Simulation summary

Bi1 F4 In1 (C2/c)
functional: HSE
calculated energy band gap: 3.3 eV

Pb3MgGeTe5 (R3m), on the lattice of Pb3MgSnTe5
functional: rev-vdW-DF2
calculated minimum vertical band gap: 0.780 eV

Zr2Co2FeNi (C2/m), on the lattice of Zr2Co2NiPd
functional: DFT-LDA
DOS within ~0.2 eV of E_F: 1.065 states/eV per atom
spin polarization ratio near the Fermi energy: -25.24 %
maximum atom-resolved spin moment: 1.675 μB

ordered PbS0.25Se0.75 (P4/mmm)
functional: GGA-PBEsol
G_VRH: 30.80 GPa
Young's modulus (Voigt–Reuss–Hill average): 77.86 GPa
elastic tensor component C11: 95.84 GPa
elastic tensor component C12: 59.72 GPa
elastic tensor component C13: 12.13 GPa
elastic tensor component C33: 135.5 GPa

Mo2 Ta2 V1 (R-3m)
functional: optB88-vdW
formation energy per atom: -0.1 eV per atom

NiSnF6 (R-3), -3% uniaxial strain along [0001]
functional: vdW-DF-C09
remark: doubtful: it relaxed to a cell whose proportions differ from the given one's by over 8%
maximum atom-resolved spin moment: 1.660 μB
energy relative to the unstrained structure: 2.024 meV atom⁻¹
uniaxial stress (tension positive): -1.800 GPa

Y3Ru2In (P4/mmm)
functional: SevenNet-l3i5 (machine-learned potential)
elastic tensor component C44: 15.17 GPa
ν_H: 0.390
polycrystalline P-wave velocity: 3.787 km/s
polycrystalline transverse sound velocity: 1.607 km/s
Debye temperature from elastic wave velocities: 191.3 K

1T-HfS2 (P-3m1)
functional: r2SCAN+rVV10
calculated density: 6.037 g/cm^3
nearest-neighbor distance averaged over all atoms: 2.537 angstrom
cell length a: 3.623 angstrom
avg. NN distance at the Hf site (6 neighbors): 2.537 angstrom
lab value: density = 6.03 g/cm³, a = 3.635 Å (CdI2 type)

Al6 Pt1 Ru5 (C2/m)
functional: SG4
DOS within ~0.4 eV of E_F: 0.633 states/eV per atom
RuAl–PtAl mixing energy (Pm-3m endmembers as reference): -66.30 meV atom⁻¹

Br3 Cs1 K2 (Immm)
functional: SevenNet-l3i5 (machine-learned potential)
G_VRH: 4.70 GPa
Young's modulus (Voigt–Reuss–Hill average): 12.44 GPa
ΔE (vs. P-3m1 phase): 8.20 meV atom⁻¹
ν_H: 0.324
polycrystalline P-wave velocity: 2.473 km/s
polycrystalline transverse sound velocity: 1.262 km/s

C1 Ge3 Si2 Sn2 (Amm2), under an applied pressure of 4 GPa
functional: r²SCAN
average volume per atom: 21 Å^3/atom

BeCuAgSnTe4 (I-4)
functional: HSE
average volume per atom: 29 Å^3/atom

ordered CaIn1.5Ga0.5Te4 (Pm), +1.2% biaxial strain parallel to (010)
functional: r²SCAN
energy relative to the unstrained structure: 1.926 meV atom⁻¹
half-trace of the in-plane stress tensor (compression negative): 0.741 GPa

Au4 V1 (I4/mmm), -3% biaxial strain parallel to (001)
functional: GGA-PBEsol
remark: doubtful
energy relative to the unstrained structure: 12.72 meV atom⁻¹

Ga2 Ru1 (Fddd), -1% biaxial strain parallel to (100)
functional: PET-OMAD-S (machine-learned potential)
energy relative to the unstrained structure: 3.146 meV atom⁻¹
half-trace of the in-plane stress tensor (compression negative): -3.685 GPa

ordered TiS2Br1.5Cl0.5 (P1)
functional: BEEF-vdW
direction-averaged hole mass m_h (harmonic mean): 2.304 m0